DFT results

W5Mo3 in Pm | r2SCAN meta-GGA | intrinsic resistivity at 300 K: 15.4 μΩ cm
MoIr3 in P63/mmc | r2SCAN meta-GGA | intrinsic resistivity at 300 K: 14.8 μΩ cm
La3NiAl5 in P-62m | GGA-PBEsol | intrinsic resistivity at 300 K: 100.1 μΩ cm
Cu2SbTe in Amm2 | r2SCAN meta-GGA | intrinsic resistivity at 300 K: 22.7 μΩ cm
NbZrTa2Si2 in Fmm2, at the lattice parameters of HfZrTa2Si2 | GGA-PBEsol | intrinsic resistivity at 300 K: 37.2 μΩ cm
InAuNiSn in P3m1, (11-20) biaxial strain, ε = -0.75% | GGA-PBEsol | intrinsic resistivity at 300 K: 7.9 μΩ cm
Ta2PtAl3 in R-3m, on the lattice of Ta2CoAl3 | r2SCAN meta-GGA | intrinsic resistivity at 300 K: 14.7 μΩ cm
NbNi2Al in P63/mmc | GGA-PBEsol (remark: doubtful) | intrinsic resistivity at 300 K: 62.3 μΩ cm
ordered TaW0.5Mo0.5C2 in Amm2 | r2SCAN meta-GGA | intrinsic resistivity at 300 K: 53.0 μΩ cm
CaZrIr2Al in I-4m2 | GGA-PBEsol | intrinsic resistivity at 300 K: 31.1 μΩ cm
Sc3Ru2Ir in P4/mmm | GGA-PBEsol | intrinsic resistivity at 300 K: 5.7 μΩ cm
TaTiSi4 in Amm2, at the lattice parameters of ZrTiSi4 | GGA-PBEsol | intrinsic resistivity at 300 K: 40.4 μΩ cm